Computed values

intermetallic Y3PdAl5 (P-62m)
functional: PET-MAD-S 1.6 (machine-learned potential)
formation enthalpy: -0.71 eV per atom